First-principles data

r2SCAN-L gives neutral antisite lanthanum on the titanium sublattice (site 2 of 3) in La4LiO12Ti3 in P-1 (40-atom cell) (remark: doubtful) a net μ_spin per cell of 0.233 μ_B.

DFT (PBEsol) gives a neutral vacancy on the platinum sublattice (next to 2 Mo and 10 Pt) in MoPt5 in P-62m (36-atom cell, Pt-rich) a formation energy of 1.17 eV.

AM05 predicts that Ru substituting for Rh in Rh2Pd in I4/mmm (1 in 18) (remark: doubtful: it includes the strain energy of another functional's geometry) has a substitution energy of 0.00 eV.

DFT (PBEsol) gives a (101) slab of Au2In in I4/mcm (13.6 Å film) a calculated energy band gap of 0.00 eV.

r2SCAN meta-GGA gives Cu substituting for Pt in Pt6Pd2B in Fm-3m (1 in 24) a substitution energy of -0.32 eV.

r2SCAN meta-GGA predicts that CoGeSc2Si in C2/m has an atomic volume of 16.3 Å^3/atom.

HSE06 hybrid DFT gives the (001) surface of LuAgTe2 in P-421m (9.2 Å film) an IP of 5.82 eV.

HSE06+D3(BJ) predicts that a neutral S vacancy (next to 2 Hf and 1 Ti) in HfTiS4 in P21/m (36-atom cell) has a calculated largest energy gap near the Fermi level of 0.773 eV, a calculated electronic gap between occupied and empty levels of 0.000 eV, a net μ_spin per cell of 2 μ_B and a maximum local spin moment of 0.349 μ_B.

PET-OMat-S (machine-learned potential) predicts that Sb substituting for Sn (5-fold site) in Ba2Pd4AuSn3 in C222 (1 in 9) has a substitution energy of -0.25 eV.

HSE06 hybrid DFT gives a neutral vacancy on the vanadium sublattice (site 2 of 5) in IrV11 in C2/m (24-atom cell, V-rich) (remark: doubtful: it includes the strain energy of another functional's geometry) a formation energy of 3.19 eV.

MS-B86bl predicts that Hf substituting for Nb (site 2 of 4) in VNb4O12 in P1 (1 in 8) has a net μ_spin per cell of 0.998 μ_B and a maximum local spin moment of 0.968 μ_B.

PBEsol+DMFT predicts that a neutral vacancy on the phosphorus sublattice (next to 4 Mn) in La2Mn3P4Rh in P-4m2 (30-atom cell) has a max. long-lived d moment (PM state) of 3.137 μ_B and a largest instantaneous d-shell magnetic moment of 3.380 μ_B.

MACE-MPA-0 (machine-learned potential) predicts that Fe6Pt2PdNi in P4mm has a bulk modulus K of 183 GPa.

DFT (PBEsol) gives neutral antisite copper on the niobium sublattice in Co3CuNb2 in R-3m (24-atom cell, from the pure elements) (remark: doubtful: the cells may be in different spin or electronic states, so their differences needn't come from the stated change) a formation energy of 0.63 eV.

SG4 predicts that Pb4S3Se in Fmm2 has a calculated electronic gap between occupied and empty levels of 0.092 eV.

HSE06 hybrid DFT gives a neutral vacancy on the sulfur sublattice (site 2 of 2) in a sheet of Br2S2Zr (30-atom cell) (remark: doubtful) an IP of 6.80 eV.